First-principles data

We ran r²SCAN+rVV10 on C<sub>18</sub>H<sub>18</sub>Bi<sub>2</sub>Br<sub>6</sub>S<sub>4</sub> in No. 2 and found that its average Bader charge of Bi is 1.50 e, its average Bader charge of C is -0.08 e, its average Bader charge of H is 0.08 e, its average Bader charge of S is 0.07 e and its average Bader charge of Br is -0.55 e.

When titanium boride (Ti<sub>5</sub>B<sub>6</sub>) in No. 65 is calculated with DFT-r2SCAN, the average imaginary part of the interband relative permittivity (800–2500 nm) is 24.

We ran DFT-r2SCAN on BaGa3Ge in I4mm and found that its average imaginary part of the interband relative permittivity (800–2500 nm) is 35.

We ran DFT-r2SCAN on Zr2NiSb in P21/m and found that its average Bader volume per Zr atom is 15.8 Å³, its average Bader volume per Ni atom is 19.6 Å³ and its average Bader volume per Sb atom is 28.0 Å³.

When yttrium aluminum germanide (Y<sub>3</sub>Al<sub>4</sub>Ge<sub>2</sub>) in No. 12 is calculated with DFT-r2SCAN, the σ<sub>abs</sub>/V for a small spherical nanoparticle in water at λ = 400–700 nm is 14 μm²/μm³ and the σ<sub>abs</sub>/V for a small spherical nanoparticle in water at λ = 700–1350 nm is 4.0 μm²/μm³.

We ran DFT-r2SCAN on calcium titanium sulfide (CaTi<sub>4</sub>S<sub>8</sub>) in No. 166 and found that its magnetic moment is 0.04 μB/atom.

We ran r²SCAN+rVV10 on radium strontium arsenide (RaSrAs<sub>6</sub>) in No. 8 and found that its resistivity–mean free path product along the worst axis is 966 ×10⁻¹⁶ Ω m².

We ran DFT-r2SCAN on TaCu<sub>4</sub>Au<sub>5</sub> intermetallic in No. 123 and found that its interband ε<sub>2</sub> at 3 eV is 8.1 and its interband ε<sub>2</sub> at 5 eV is 6.2.

We ran DFT-r2SCAN on CoNi2Pt6 in Fmmm and found that its cell volume per atom is 13.9 Å³ per atom.

We ran r²SCAN+rVV10 on AgGeSeS<sub>2</sub> in No. 12 and found that its K<sub>0</sub> is 26 GPa.

When NdTbCu<sub>2</sub>O<sub>2</sub>Te<sub>2</sub> in No. 99 is calculated with DFT-r2SCAN, the electron effective mass in the ab plane is 2.6 mₑ and the c-axis electron effective mass is 0.60 mₑ.

We ran DFT-r2SCAN on Sr<sub>2</sub>Ni<sub>2</sub>As<sub>2</sub>N in No. 12 and found that its shortest Ni–N bond length is 1.80 Å, its shortest Ni–As bond length is 2.36 Å and its shortest Sr–N bond length is 2.67 Å.

We ran r²SCAN + SOC on NbO<sub>2</sub>F in No. 2 and found that its hole-band spin splitting is 0.00 meV, its α (VB spin splitting) is 0.00 eV Å, its conduction-band spin splitting Δ<sub>c</sub> is 0.00 meV and its conduction-band spin-splitting coefficient α is 0.00 eV Å.

We ran DFT-r2SCAN on zirconium manganese boride (Zr<sub>2</sub>Mn<sub>5</sub>B<sub>4</sub>) in No. 69 and found that its resistivity–mean free path product along the worst axis is 39.7 ×10⁻¹⁶ Ω m².

We ran r²SCAN+U on vanadium oxide (V<sub>9</sub>O<sub>22</sub>) in No. 11 and found that its average Bader charge of V is 2.31 e and its average Bader charge of O is -0.94 e.

We ran DFT-r2SCAN on TiMnPtGa intermetallic in No. 216 and found that its λ at the reflectance dip is 700 nm and its R<sub>min</sub> at the reflectivity dip is 50 %.

When Zr3P2 in Pnma is calculated with DFT-r2SCAN, the K<sub>0</sub> is 146 GPa.

When silver gold oxide (AgAuO<sub>2</sub>) in No. 14 is calculated with r²SCAN shifted to the HSE06 gap, the long-wavelength index of refraction is 2.68, the electronic dielectric constant is 7.17, the optical constant n at 589 nm is 3.22, the optical anisotropy Δn in the long-wavelength limit is 0.445, the 589 nm birefringence is 1.143 and the lowest photon energy with direct absorption coefficient α<sub>dir</sub> ≥ 1 μm⁻¹ is 2.10 eV.

When barium fluoride (BaF<sub>3</sub>) in No. 166 is calculated with DFT-r2SCAN, the average electron effective mass is 21.00 mₑ.

We ran r²SCAN+U+rVV10 shifted to the HSE06 gap on C4H8CrO5 in C2/c and found that its lowest photon energy with direct absorption coefficient α<sub>dir</sub> ≥ 1 μm⁻¹ is 5.11 eV, its calculated onset energy in excess of the band gap E<sub>g</sub> is 0.88 eV, its lowest photon energy with direct absorption coefficient α<sub>dir</sub> ≥ 10 μm⁻¹ is 5.20 eV, its direct-transition absorption coefficient α(589 nm) is 0.00 per μm and its photovoltaic efficiency limit of a 0.5 μm film from direct optical transitions is 0.0 %.

When silver cadmium tin selenide (Ag<sub>2</sub>CdSnSe<sub>4</sub>) in No. 121 is calculated with r²SCAN+rVV10, the K/G is 4.68, the longitudinal sound velocity v<sub>L</sub> is 3.44 km/s, the shear wave velocity is 1.40 km/s, the average sound velocity is 1.59 km/s, the Debye temperature (Θ<sub>D</sub>) is 156 K and the minimum lattice thermal conductivity is 0.38 W/m·K.

When BiSF in No. 156 is calculated with r²SCAN+rVV10 shifted to the HSE06 gap, the long-wavelength index of refraction is 2.74, the electronic dielectric constant is 7.51, the optical constant n at 589 nm is 3.06, the optical anisotropy Δn in the long-wavelength limit is 0.129, the 589 nm birefringence is 0.064 and the lowest photon energy with direct absorption coefficient α<sub>dir</sub> ≥ 1 μm⁻¹ is 2.19 eV.

We ran DFT-r2SCAN on CaHClF<sub>2</sub> in No. 11 and found that its cell volume per atom is 13.1 Å³ per atom.

We ran DFT-r2SCAN on YPtP in P63/mmc and found that its λ at the reflectance dip is 390 nm and its R<sub>min</sub> at the reflectivity dip is 29 %.

When vanadium tungsten zinc carbide (V<sub>4</sub>W<sub>2</sub>Zn<sub>3</sub>C<sub>3</sub>) in No. 15 is calculated with DFT-r2SCAN, the N_3d(E<sub>F</sub>) of V in states/(eV·V atom) is 0.81, the N_5d(E<sub>F</sub>) of W in states/(eV·W atom) is 0.53, the N_3d(E<sub>F</sub>) of Zn in states/(eV·Zn atom) is 0.020 and the N_2p(E<sub>F</sub>) of C in states/(eV·C atom) is 0.044.

When C12H12N2O4S2 in C2/c is calculated with r²SCAN+rVV10, the magnitude of C<sub>Q</sub>(S) is 35.0 MHz and the highest ν<sub>NQR</sub>(S) is 19.0 MHz.

We ran DFT-r2SCAN on scandium platinum indium germanide (Sc<sub>3</sub>PtIn<sub>3</sub>Ge<sub>2</sub>) in No. 189 and found that its calculated bandgap is 0.00 eV.

We ran DFT-r2SCAN on copper tin vanadium sulfide (CuSnVS<sub>4</sub>) in No. 74 and found that its N_3d(E<sub>F</sub>) of Cu in states/(eV·Cu atom) is 0.22, its N_5s(E<sub>F</sub>) of Sn in states/(eV·Sn atom) is 0.003, its N_5p(E<sub>F</sub>) of Sn in states/(eV·Sn atom) is 0.007, its N_3d(E<sub>F</sub>) of V in states/(eV·V atom) is 0.64 and its N_3p(E<sub>F</sub>) of S in states/(eV·S atom) is 0.11.

When sodium barium lanthanum sulfide (NaBa<sub>2</sub>LaS<sub>4</sub>) in No. 10 is calculated with r²SCAN+rVV10 shifted to the HSE06 gap, the calculated onset energy in excess of the band gap E<sub>g</sub> is 0.63 eV, the lowest photon energy with direct absorption coefficient α<sub>dir</sub> ≥ 10 μm⁻¹ is 3.38 eV, the direct-transition absorption coefficient α(589 nm) is 0.00 per μm and the photovoltaic efficiency limit of a 0.5 μm film from direct optical transitions is 5.7 %.

When CsNaGa2Cl8 in R-3 is calculated with r²SCAN+rVV10, the magnitude of C<sub>Q</sub>(Na) is 0.142 MHz, the highest ν<sub>NQR</sub>(Na) is 0.071 MHz, the electric field gradient V<sub>zz</sub> at Ga is -0.092 ×10²¹ V/m², the quadrupole asymmetry parameter for gallium is 0.00, the magnitude of C<sub>Q</sub>(Ga) is 0.381 MHz and the highest ν<sub>NQR</sub>(Ga) is 0.191 MHz.

When palladium platinum silicide (Pd<sub>2</sub>Pt<sub>5</sub>Si<sub>3</sub>) in No. 36 is calculated with DFT-r2SCAN, the intraband plasma frequency is 3.44 eV, the Fermi-surface rms average of v<sub>F</sub> is 4.18 ×10⁵ m/s, the product of electrical resistivity ρ and carrier mean free path λ is 19.3 ×10⁻¹⁶ Ω m², the lowest plasma frequency ω<sub>p</sub> is 2.65 eV, the maximum plasma frequency is 3.95 eV and the ρλ product along the best axis is 14.6 ×10⁻¹⁶ Ω m².

We ran r²SCAN+U on CoMn<sub>2</sub>(PO<sub>4</sub>)<sub>3</sub> in No. 2 and found that its C44 is 61.6 GPa, its C55 is 63.2 GPa, its C66 is 47.1 GPa, its C14 is -1.2 GPa, its C15 is 8.3 GPa and its C16 is 8.9 GPa.